First-principles data

| Compound | Space group | Case | Functional | Remark | Result |
|---|---|---|---|---|---|
| Cd3Mg3S2Se4 | Cm, monoclinic | S_Se^0 defect (site 2 of 4), 36-atom cell | DFT (LDA) | - | calculated widest DOS gap near the Fermi level E_F 1.442 eV; calculated energy gap between occupied and unoccupied states 1.442 eV |
| BiNaK2 (10-10) surface | P63/mmc, hexagonal | 9.8 Å film | MS0 | doubtful: it includes the strain energy of another functional's geometry | surface energy γ 0.4 J/m² |